{"formula": "wurtzite AlN", "sg": "P6₃mc", "case": "pair made of scandium substituting for aluminum and beryllium substituting for aluminum, charge 0, spin 1/2, about C1 symmetry, nucleus: Al with 4 N at 1.87 to 1.90 Å, 1.88 Å from the atom with the most spin, the higher in isotropic coupling's size of 2 such", "xc": "DFT-HSE06", "remark": "the isotropic part lacks core polarization", "²⁷Al isotropic hyperfine coupling constant [MHz]": -27.7, "axial part b of the aluminum-27 hyperfine interaction (A∥ = A_iso + 2b) [MHz]": 1.04}